DFT results

Crystal	Symmetry	Case	Theory	Calculated band-gap energy [eV]	lab value
Bi2Se3	P21/m	-1.5% biaxial strain in the (100) plane	r2SCANh+SOC	1.00	unstrained Bi2Se3 (tetradymite, R-3m): band gap = 0.27 eV (298 K)